crystal, space group, method, reflectivity at 450 nm [%], reflectivity at 550 nm [%], reflectivity at 633 nm [%], reflectivity at 650 nm [%]
Y2TiIr3Si4, P-4m2, r2SCAN, 44, 47, 56, 57
CaRuB, P-6m2, r2SCAN, 47, 52, 48, 47
SbSe₂, "Cmcm, orthorhombic", r2SCAN+rVV10, 60, 56, 56, 55
TbAu2Si2, I4/mmm, r2SCAN, 50, 49, 47, 48
SrNiPdP₂, "I4̄m2, tetragonal", r2SCAN, 47, 39, 44, 44
HfIrAl, "P6̄2m, hexagonal", r2SCAN, 51, 51, 46, 46
Ag₄Zn₂Ga₅, "C2/m, monoclinic", r2SCAN, 80, 81, 82, 82
MgCu₂Zn₄, "I4/mmm, tetragonal", r2SCAN, 68, 71, 77, 77